amorphous In-Ga-Zn oxide (In:Ga:Zn = 4:2:3), Zn atom (bonded to 4 O; to 5 O without the defect; 3.38 Å from the defect) at interstitial H (charge -1; as H on metal; nearest metals In at 1.8 Å, In at 2.0 Å, Ga at 2.8 Å, Zn at 3.3 Å and Zn at 3.4 Å); r2SCAN (remark: such values missed their lab check; a learned potential made the glass; usually not the lowest form at this charge; includes a lasting rearrangement of the glass); ⁶⁷Zn quadrupolar coupling constant C_Q -26.5 MHz; asymmetry η_Q of the quadrupole coupling tensor 0.34
the aqueous oxidation of the Ge-Si bond of Ge(SiH3)2F-SiH3 (a cluster model of SiGe) by peracetic acid, 3 further explicit waters, etchant at 1 mol/L, multistep oxidation; r²SCAN-D4/SMD//B3LYP-D4 (remark: this method missed its lab check; ωB97M-V's barriers for Ge and SiGe are far above those from measured etch rates); maximum Gibbs energy rise from the reactants or any minimum to a later transition state at 25 °C 62.1 kJ mol⁻¹; log10 k (Eyring, per bond, k in s⁻¹, 25 °C, 1 M etchant) 1.9